Computed values

Task: estimate the r2SCAN result for the 99Ru Mössbauer spectrum of SrRu2Sn3 (space group Cmcm).
Answer: Ru isomer shift relative to Ru metal -0.65 mm/s, Mössbauer quadrupole coupling of ruthenium 0.23 mm/s, main component V_zz of the EFG tensor at Ru 2.96 ×10²¹ V/m² and quadrupole asymmetry parameter for ruthenium 0.89

Q: What does r2SCAN give for ruthenium-99 Mössbauer spectra of monoclinic RuFe2Mn2 (space group C2/m)?
A: The Ru isomer shift relative to Ru metal is -0.07 mm/s, the Mössbauer quadrupole coupling of ruthenium is 0.28 mm/s, the main component V_zz of the EFG tensor at Ru is 3.61 ×10²¹ V/m² and the quadrupole asymmetry parameter for ruthenium is 0.43.

Q: What does r2SCAN give for ruthenium-99 Mössbauer spectra of cubic RuTeSe (space group P213)?
A: The Ru isomer shift relative to Ru metal is -0.60 mm/s, the Mössbauer quadrupole coupling of ruthenium is -0.40 mm/s, the main component V_zz of the EFG tensor at Ru is -5.14 ×10²¹ V/m² and the quadrupole asymmetry parameter for ruthenium is 0.00.

Task: estimate the r2SCAN result for ruthenium-99 Mössbauer spectra of cubic Al2PdRu (space group Fm-3m).
Answer: Ru isomer shift relative to Ru metal -0.50 mm/s and Mössbauer quadrupole coupling of ruthenium 0.00 mm/s

Q: What does r2SCAN give for ruthenium-99 Mössbauer spectra of monoclinic Zn2RuLa (space group P21/m)?
A: The Ru isomer shift relative to Ru metal is -0.29 mm/s, the Mössbauer quadrupole coupling of ruthenium is 1.08 mm/s, the main component V_zz of the EFG tensor at Ru is 13.9 ×10²¹ V/m² and the quadrupole asymmetry parameter for ruthenium is 0.20.

Task: estimate the r2SCAN result for ruthenium-99 Mössbauer spectra of cubic Ru2TaSc (space group Fm-3m).
Answer: Ru isomer shift relative to Ru metal -0.05 mm/s and Mössbauer quadrupole coupling of ruthenium 0.00 mm/s

Task: estimate the r2SCAN result for the 99Ru Mössbauer spectrum of Y2RuInC (space group P4/mmm).
Answer: Ru isomer shift relative to Ru metal -0.16 mm/s, Mössbauer quadrupole coupling of ruthenium -1.62 mm/s, main component V_zz of the EFG tensor at Ru -20.9 ×10²¹ V/m² and quadrupole asymmetry parameter for ruthenium 0.00

Task: estimate the r2SCAN result for the 99Ru Mössbauer spectrum of Ti4RuIr3 (space group Fmmm).
Answer: Ru isomer shift relative to Ru metal -0.03 mm/s, Mössbauer quadrupole coupling of ruthenium 0.42 mm/s, main component V_zz of the EFG tensor at Ru 5.39 ×10²¹ V/m² and quadrupole asymmetry parameter for ruthenium 0.34

Q: What does r2SCAN give for ruthenium-99 Mössbauer spectra of full-Heusler VRu2Ge?
A: The Ru isomer shift relative to Ru metal is -0.43 mm/s and the Mössbauer quadrupole coupling of ruthenium is 0.00 mm/s.

Task: estimate the r2SCAN result for the 99Ru Mössbauer spectrum of La6Ru2Zn (space group C2/m).
Answer: Ru isomer shift relative to Ru metal 0.15 mm/s, Mössbauer quadrupole coupling of ruthenium 0.97 mm/s, main component V_zz of the EFG tensor at Ru 12.5 ×10²¹ V/m² and quadrupole asymmetry parameter for ruthenium 0.21

Q: What does r2SCAN give for the 99Ru Mössbauer spectrum of Rb2Np3RuO12 (space group P-1)?
A: The Ru isomer shift relative to Ru metal is -0.19 mm/s, the Mössbauer quadrupole coupling of ruthenium is 0.63 mm/s, the main component V_zz of the EFG tensor at Ru is 8.19 ×10²¹ V/m² and the quadrupole asymmetry parameter for ruthenium is 0.15.

Task: estimate the r2SCAN result for ruthenium-99 Mössbauer spectra of orthorhombic Al10Ru2Ce (space group Cmcm).
Answer: Ru isomer shift relative to Ru metal -0.33 mm/s and Mössbauer quadrupole coupling of ruthenium 0.18 mm/s

Q: What does r2SCAN give for ruthenium-99 Mössbauer spectra of orthorhombic AlRuY (space group Pnma)?
A: The Ru isomer shift relative to Ru metal is 0.02 mm/s, the Mössbauer quadrupole coupling of ruthenium is -0.42 mm/s, the main component V_zz of the EFG tensor at Ru is -5.40 ×10²¹ V/m² and the quadrupole asymmetry parameter for ruthenium is 0.38.

Q: What does r2SCAN give for ruthenium-99 Mössbauer spectra of cubic RuFeHfSi (space group F-43m)?
A: The Ru isomer shift relative to Ru metal is -0.32 mm/s and the Mössbauer quadrupole coupling of ruthenium is 0.00 mm/s.

Q: What does r2SCAN give for ruthenium-99 Mössbauer spectra of triclinic RuCu2AgF8 (space group P-1)?
A: The Ru isomer shift relative to Ru metal is -0.72 mm/s, the Mössbauer quadrupole coupling of ruthenium is -1.46 mm/s, the main component V_zz of the EFG tensor at Ru is -18.9 ×10²¹ V/m² and the quadrupole asymmetry parameter for ruthenium is 0.38.

Q: What does r2SCAN give for the 99Ru Mössbauer spectrum of ScMnRuAl (space group F-43m)?
A: The Ru isomer shift relative to Ru metal is -0.29 mm/s, the Mössbauer quadrupole coupling of ruthenium is 0.08 mm/s, the main component V_zz of the EFG tensor at Ru is 1.09 ×10²¹ V/m² and the quadrupole asymmetry parameter for ruthenium is 0.00.

Q: What does r2SCAN give for ruthenium-99 Mössbauer spectra of cubic GaRuV6 (space group Pm-3)?
A: The Ru isomer shift relative to Ru metal is 0.39 mm/s and the Mössbauer quadrupole coupling of ruthenium is 0.00 mm/s.

Task: estimate the r2SCAN result for the 99Ru Mössbauer spectrum of MgRuBi (space group P4/nmm).
Answer: Ru isomer shift relative to Ru metal -0.68 mm/s, Mössbauer quadrupole coupling of ruthenium 0.09 mm/s, main component V_zz of the EFG tensor at Ru 1.21 ×10²¹ V/m² and quadrupole asymmetry parameter for ruthenium 0.00

Task: estimate the r2SCAN result for the 99Ru Mössbauer spectrum of Nb5Ru4Si4 (space group I4/m).
Answer: Ru isomer shift relative to Ru metal -0.10 mm/s, Mössbauer quadrupole coupling of ruthenium 0.28 mm/s, main component V_zz of the EFG tensor at Ru 3.64 ×10²¹ V/m² and quadrupole asymmetry parameter for ruthenium 0.30

Task: estimate the r2SCAN result for ruthenium-99 Mössbauer spectra of monoclinic Ru2Sr2Ge2C (space group C2/m).
Answer: Ru isomer shift relative to Ru metal -0.15 mm/s, Mössbauer quadrupole coupling of ruthenium 0.17 mm/s, main component V_zz of the EFG tensor at Ru 2.24 ×10²¹ V/m² and quadrupole asymmetry parameter for ruthenium 0.86

Task: estimate the r2SCAN result for ruthenium-99 Mössbauer spectra of triclinic RuCoYb2O6 (space group P-1).
Answer: Ru isomer shift relative to Ru metal -0.12 mm/s

Task: estimate the r2SCAN result for ruthenium-99 Mössbauer spectra of orthorhombic Ru2HfSc2 (space group Cmmm).
Answer: Ru isomer shift relative to Ru metal 0.00 mm/s, Mössbauer quadrupole coupling of ruthenium 0.34 mm/s, main component V_zz of the EFG tensor at Ru 4.37 ×10²¹ V/m² and quadrupole asymmetry parameter for ruthenium 0.34

Q: What does r2SCAN give for ruthenium-99 Mössbauer spectra of monoclinic RuCoSr2O6 (space group C2/m)?
A: The Ru isomer shift relative to Ru metal is 0.04 mm/s, the Mössbauer quadrupole coupling of ruthenium is 0.45 mm/s, the main component V_zz of the EFG tensor at Ru is 5.77 ×10²¹ V/m² and the quadrupole asymmetry parameter for ruthenium is 0.29.

Q: What does r2SCAN give for ruthenium-99 Mössbauer spectra of cubic RuBaO3?
A: The Ru isomer shift relative to Ru metal is -0.40 mm/s and the Mössbauer quadrupole coupling of ruthenium is 0.00 mm/s.

Task: estimate the r2SCAN result for ruthenium-99 Mössbauer spectra of tetragonal AlTiRu2 (space group P4/mmm).
Answer: Ru isomer shift relative to Ru metal -0.21 mm/s, Mössbauer quadrupole coupling of ruthenium -0.39 mm/s, main component V_zz of the EFG tensor at Ru -5.03 ×10²¹ V/m² and quadrupole asymmetry parameter for ruthenium 0.26

Task: estimate the r2SCAN result for ruthenium-99 Mössbauer spectra of cubic RuMnCrV (space group F-43m).
Answer: Ru isomer shift relative to Ru metal 0.02 mm/s and Mössbauer quadrupole coupling of ruthenium 0.00 mm/s

Task: estimate the r2SCAN result for ruthenium-99 Mössbauer spectra of orthorhombic Pt6Rh5Ru (space group Immm).
Answer: Ru isomer shift relative to Ru metal -0.29 mm/s, Mössbauer quadrupole coupling of ruthenium 0.07 mm/s, main component V_zz of the EFG tensor at Ru 0.86 ×10²¹ V/m² and quadrupole asymmetry parameter for ruthenium 0.72

Q: What does r2SCAN give for ruthenium-99 Mössbauer spectra of orthorhombic Ru2ThB2 (space group Fddd)?
A: The Ru isomer shift relative to Ru metal is 0.03 mm/s, the Mössbauer quadrupole coupling of ruthenium is 0.91 mm/s, the main component V_zz of the EFG tensor at Ru is 11.8 ×10²¹ V/m² and the quadrupole asymmetry parameter for ruthenium is 0.28.

Q: What does r2SCAN give for ruthenium-99 Mössbauer spectra of tetragonal RuV2 (space group I4/mmm)?
A: The Ru isomer shift relative to Ru metal is 0.13 mm/s, the Mössbauer quadrupole coupling of ruthenium is -0.15 mm/s, the main component V_zz of the EFG tensor at Ru is -1.92 ×10²¹ V/m² and the quadrupole asymmetry parameter for ruthenium is 0.00.

Task: estimate the r2SCAN result for ruthenium-99 Mössbauer spectra of orthorhombic Pd2RuNb (space group Pmma).
Answer: Ru isomer shift relative to Ru metal -0.08 mm/s, Mössbauer quadrupole coupling of ruthenium -0.37 mm/s, main component V_zz of the EFG tensor at Ru -4.78 ×10²¹ V/m² and quadrupole asymmetry parameter for ruthenium 0.61

Task: estimate the r2SCAN result for the 99Ru Mössbauer spectrum of YRuRh2C (space group P4/mmm).
Answer: Ru isomer shift relative to Ru metal -0.40 mm/s, Mössbauer quadrupole coupling of ruthenium -0.28 mm/s, main component V_zz of the EFG tensor at Ru -3.68 ×10²¹ V/m² and quadrupole asymmetry parameter for ruthenium 0.00

Q: What does r2SCAN give for ruthenium-99 Mössbauer spectra of monoclinic IrRuV2 (space group P21/m)?
A: The Ru isomer shift relative to Ru metal is 0.06 mm/s, the Mössbauer quadrupole coupling of ruthenium is 0.25 mm/s, the main component V_zz of the EFG tensor at Ru is 3.19 ×10²¹ V/m² and the quadrupole asymmetry parameter for ruthenium is 0.58.